First-principles data

When ruthenium incorporated on the hafnium sublattice (Ru_Hf) in monoclinic HfO₂ (Q = 0, S = 1, ~C1) is calculated with r²SCAN on HSE06 geometries, the N↑ − N↓ summed over all Hf atoms is 0.02 electrons, the N↑ − N↓ summed over all O atoms is 0.46 electrons and the N↑ − N↓ summed over all Ru atoms is 1.52 electrons.